DFT-PBE run on orthorhombic Ti₂ZrPb₃O₉ in Pmm2, no. 25, neutral vacancy on the O sublattice (site 6 of 6), 30-atom cell, from the pure elements finished: defect formation energy = 5.07 eV
MACE-MPA-0 (machine-learned potential) run on B-Nb2O5 in C2/c, neutral O vacancy (next to 2 Nb), 28-atom cell, O-rich finished: defect formation energy = 4.16 eV
DFT-PBEsol run on monoclinic ordered Sn₀.₃Ge₀.₇ in Cm, no. 8, neutral vacancy on the Ge sublattice (site 2 of 7), 30-atom cell, Sn-rich finished: defect formation energy = 2.06 eV
DFT-r2SCAN run on Ag, neutral N in an interstitial position, 27-atom cell, from the pure elements finished: defect formation energy = 3.36 eV
DFT-PBEsol run on hexagonal GaCaGe in P6₃/mmc, no. 194, neutral vacancy on the Ca sublattice (next to 6 Ge), 36-atom cell, from the pure elements finished: defect formation energy = 2.61 eV
DFT-PBE run on Al4AsP3 in P-43m, neutral As-on-Al antisite, 32-atom cell, from the pure elements finished: defect formation energy = 2.52 eV
PW91 run on monoclinic ordered Ge₀.₀₆₂₅Si₀.₉₃₇₅ in Cm, no. 8, neutral vacancy on the Si sublattice (site 3 of 15), 48-atom cell, Si-rich (remark: doubtful: it includes the strain energy of another functional's geometry) finished: defect formation energy = 3.52 eV
DFT (LDA) run on zircon-type BNbO₄, neutral native O interstitial, 36-atom cell, from the pure elements (remark: doubtful: it includes the strain energy of another functional's geometry) finished: defect formation energy = 2.59 eV